{"compound": "GePRu2Y", "space_group": "I4mm", "method": "r2SCAN", "n(Y 4d) per atom summed over filled states": 2.0, "centre of gravity of the occupied Y 4d states with respect to the Fermi energy [eV]": -2.91, "n(Ru 4d) per atom summed over filled states": 7.4, "centre of gravity of the occupied Ru 4d states with respect to the Fermi energy [eV]": -2.75, "n(Ge 4s) per atom summed over filled states": 1.3, "centre of gravity of the occupied Ge 4s states with respect to the Fermi energy [eV]": -9.49}
{"compound": "HfV3C2As2", "space_group": "P3m1", "method": "r2SCAN", "n(Hf 5d) per atom summed over filled states": 3.1, "n(V 3d) per atom summed over filled states": 3.9, "centre of gravity of the occupied V 3d states with respect to the Fermi energy [eV]": -2.80, "n(C 2p) per atom summed over filled states": 3.3, "centre of gravity of the occupied C 2p states with respect to the Fermi energy [eV]": -4.28, "n(As 4s) per atom summed over filled states": 1.6}
{"compound": "KCuInCl5 (potassium copper indium chloride)", "space_group": "C2/c", "method": "r2SCAN+rVV10", "n(In 5p) per atom summed over filled states": 1.4, "n(Cl 3p) per atom summed over filled states": 5.5, "centroid of the occupied Cl 3p PDOS (E_VBM = 0) [eV]": -3.68}
{"compound": "C16H14N2NiO5", "space_group": "P-1", "method": "r2SCAN+rVV10", "n(C 2p) per atom summed over filled states": 2.5, "centroid of the occupied C 2p PDOS (E_VBM = 0) [eV]": -5.55, "n(O 2p) per atom summed over filled states": 4.8, "centroid of the occupied O 2p PDOS (E_VBM = 0) [eV]": -3.97}
{"compound": "Ti2Rh2SbAs", "space_group": "Pm", "method": "r2SCAN", "n(Ti 3d) per atom summed over filled states": 2.8, "centroid of the occupied Ti 3d PDOS (E_VBM = 0) [eV]": -1.83, "n(Rh 4d) per atom summed over filled states": 8.4, "centroid of the occupied Rh 4d PDOS (E_VBM = 0) [eV]": -3.07, "n(Sb 5s) per atom summed over filled states": 1.5, "centroid of the occupied Sb 5s PDOS (E_VBM = 0) [eV]": -10.18}
{"compound": "Sc2AgGe2 (scandium silver germanide)", "space_group": "P4/mbm", "method": "r2SCAN", "n(Ge 4p) per atom summed over filled states": 3.2, "centre of gravity of the occupied Ge 4p states with respect to the Fermi energy [eV]": -3.12}
{"compound": "Mn3O5 (manganese oxide)", "space_group": "P-1", "method": "r2SCAN+U", "n(Mn 3d) per atom summed over filled states": 4.9, "centre of gravity of the occupied Mn 3d states with respect to the Fermi energy [eV]": -4.78, "n(O 2p) per atom summed over filled states": 5.0, "centre of gravity of the occupied O 2p states with respect to the Fermi energy [eV]": -4.52}
{"compound": "intermetallic Sr2Au3Ga4Al", "space_group": "P-4m2", "method": "r2SCAN", "n(Au 5d) per atom summed over filled states": 9.6, "centre of gravity of the occupied Au 5d states with respect to the Fermi energy [eV]": -5.14, "n(Ga 4s) per atom summed over filled states": 1.3, "centre of gravity of the occupied Ga 4s states with respect to the Fermi energy [eV]": -6.37, "n(Ga 4p) per atom summed over filled states": 2.5, "centre of gravity of the occupied Ga 4p states with respect to the Fermi energy [eV]": -2.93}
{"compound": "Ta4IrC2 (tantalum iridium carbide)", "space_group": "Cmcm", "method": "r2SCAN", "n(Ta 5d) per atom summed over filled states": 3.8, "centre of gravity of the occupied Ta 5d states with respect to the Fermi energy [eV]": -3.65, "n(Ir 5d) per atom summed over filled states": 7.8, "centre of gravity of the occupied Ir 5d states with respect to the Fermi energy [eV]": -3.85, "n(C 2p) per atom summed over filled states": 3.4, "centre of gravity of the occupied C 2p states with respect to the Fermi energy [eV]": -4.86}
{"compound": "Mg3B7O13S", "space_group": "I-4c2", "method": "r2SCAN", "n(B 2p) per atom summed over filled states": 1.1, "centroid of the occupied B 2p PDOS (E_VBM = 0) [eV]": -5.94, "n(O 2p) per atom summed over filled states": 5.0, "centroid of the occupied O 2p PDOS (E_VBM = 0) [eV]": -3.70, "n(S 3p) per atom summed over filled states": 4.8, "centroid of the occupied S 3p PDOS (E_VBM = 0) [eV]": -0.94}
{"compound": "KBiZnSe3 (potassium bismuth zinc selenide)", "space_group": "P21/m", "method": "r2SCAN+rVV10", "n(K 3p) per atom summed over filled states": 6.0, "centroid of the occupied K 3p PDOS (E_VBM = 0) [eV]": -13.39, "n(Bi 6s) per atom summed over filled states": 2.0, "centroid of the occupied Bi 6s PDOS (E_VBM = 0) [eV]": -9.85, "n(Bi 6p) per atom summed over filled states": 2.3, "n(Zn 3d) per atom summed over filled states": 10}
{"compound": "intermetallic WMnPd14", "space_group": "P4/mmm", "method": "r2SCAN", "n(W 5d) per atom summed over filled states": 4.6, "centre of gravity of the occupied W 5d states with respect to the Fermi energy [eV]": -3.54, "n(Mn 3d) per atom summed over filled states": 5.4, "centre of gravity of the occupied Mn 3d states with respect to the Fermi energy [eV]": -2.97, "n(Pd 4d) per atom summed over filled states": 9.3, "centre of gravity of the occupied Pd 4d states with respect to the Fermi energy [eV]": -2.76}
{"compound": "Sc2Fe5ZnB2 (scandium iron zinc boride)", "space_group": "P4/mbm", "method": "r2SCAN", "n(B 2p) per atom summed over filled states": 2.8, "centre of gravity of the occupied B 2p states with respect to the Fermi energy [eV]": -3.83}
{"compound": "intermetallic PdCuGa4", "space_group": "I4/mcm", "method": "r2SCAN", "n(Ga 4p) per atom summed over filled states": 2.0, "centre of gravity of the occupied Ga 4p states with respect to the Fermi energy [eV]": -3.87}
{"compound": "Be4O7Te", "space_group": "F-43m", "method": "r2SCAN", "n(Te 5s) per atom summed over filled states": 0.7, "centroid of the occupied Te 5s PDOS (E_VBM = 0) [eV]": -9.98, "n(Te 5p) per atom summed over filled states": 1.3, "centroid of the occupied Te 5p PDOS (E_VBM = 0) [eV]": -5.92, "n(O 2p) per atom summed over filled states": 5.0, "centroid of the occupied O 2p PDOS (E_VBM = 0) [eV]": -2.98}
{"compound": "intermetallic Sr2MgZn5", "space_group": "Cmcm", "method": "r2SCAN", "n(Zn 3d) per atom summed over filled states": 10, "centre of gravity of the occupied Zn 3d states with respect to the Fermi energy [eV]": -7.30}
{"compound": "NbRuTe (niobium ruthenium telluride)", "space_group": "R-3m", "method": "r2SCAN+rVV10", "n(Ru 4d) per atom summed over filled states": 7.3, "centre of gravity of the occupied Ru 4d states with respect to the Fermi energy [eV]": -2.76, "n(Nb 4d) per atom summed over filled states": 4.1, "centre of gravity of the occupied Nb 4d states with respect to the Fermi energy [eV]": -2.63, "n(Te 5s) per atom summed over filled states": 1.7, "centre of gravity of the occupied Te 5s states with respect to the Fermi energy [eV]": -12.07}
{"compound": "YAgSn2Se4", "space_group": "P2/m", "method": "r2SCAN+rVV10", "n(Ag 4d) per atom summed over filled states": 9.9, "centroid of the occupied Ag 4d PDOS (E_VBM = 0) [eV]": -3.96, "n(Y 4d) per atom summed over filled states": 1.8, "n(Sn 5s) per atom summed over filled states": 1.9, "centroid of the occupied Sn 5s PDOS (E_VBM = 0) [eV]": -6.27, "n(Sn 5p) per atom summed over filled states": 1.7}
{"compound": "Ba2LaO8TaZn2", "space_group": "P4/mmm", "method": "r2SCAN", "n(Zn 3d) per atom summed over filled states": 9.9, "centroid of the occupied Zn 3d PDOS (E_VBM = 0) [eV]": -5.94, "n(Ta 5d) per atom summed over filled states": 2.3, "centroid of the occupied Ta 5d PDOS (E_VBM = 0) [eV]": -5.84, "n(O 2p) per atom summed over filled states": 5.1, "centroid of the occupied O 2p PDOS (E_VBM = 0) [eV]": -3.66}
{"compound": "Rb2CoAuO4", "space_group": "Amm2", "method": "r2SCAN+U", "n(O 2p) per atom summed over filled states": 5.0, "centroid of the occupied O 2p PDOS (E_VBM = 0) [eV]": -2.25}
{"compound": "La4PdGa", "space_group": "C2/c", "method": "r2SCAN", "n(La 5d) per atom summed over filled states": 2.2, "centre of gravity of the occupied La 5d states with respect to the Fermi energy [eV]": -1.32, "n(La 4f) per atom summed over filled states": 0.1, "centre of gravity of the occupied La 4f states with respect to the Fermi energy [eV]": -1.14, "n(Pd 4d) per atom summed over filled states": 9.2, "centre of gravity of the occupied Pd 4d states with respect to the Fermi energy [eV]": -3.52}
{"compound": "C36H36N2O3Zn", "space_group": "C2", "method": "r2SCAN+rVV10", "n(N 2p) per atom summed over filled states": 3.8, "centroid of the occupied N 2p PDOS (E_VBM = 0) [eV]": -4.38, "n(H 1s) per atom summed over filled states": 0.7, "centroid of the occupied H 1s PDOS (E_VBM = 0) [eV]": -5.70, "n(Zn 3d) per atom summed over filled states": 9.9, "centroid of the occupied Zn 3d PDOS (E_VBM = 0) [eV]": -5.09}
{"compound": "AcFeN3 (actinium iron nitride)", "space_group": "C2/m", "method": "r2SCAN", "n(Fe 3d) per atom summed over filled states": 6.5, "centroid of the occupied Fe 3d PDOS (E_VBM = 0) [eV]": -2.33, "n(Ac 6d) per atom summed over filled states": 1.4, "centroid of the occupied Ac 6d PDOS (E_VBM = 0) [eV]": -3.38, "n(Ac 5f) per atom summed over filled states": 0.4, "centroid of the occupied Ac 5f PDOS (E_VBM = 0) [eV]": -3.33}
{"compound": "Ba2GeSe5Y", "space_group": "Cmc21", "method": "r2SCAN+rVV10", "n(Se 4p) per atom summed over filled states": 4.9, "centre of gravity of the occupied Se 4p states with respect to the Fermi energy [eV]": -3.04}